Computed values

DFT-PBEsol predicts that Zn at the Ga position in InGeGaTe₃ (P3m1, trigonal) (1 in every 4 substituted) (remark: doubtful) has a substitution energy of 0.10 eV. MACE-MPA-0 (machine-learned potential) gives Zn at the Co position in CsCl-type cobalt monoaluminide (1 in every 16 substituted) a substitution energy of 1.56 eV. DFT (r2SCAN) gives Mg at the vanadium position in MAX-phase V₂GaC (1 in every 16 substituted) a substitution energy of 1.82 eV. DFT (LDA) predicts that Ga at the Ge position in stannite copper cadmium germanium selenide (1 in every 4 substituted) (remark: doubtful: it includes the strain energy of another functional's geometry) has a substitution energy of -0.71 eV.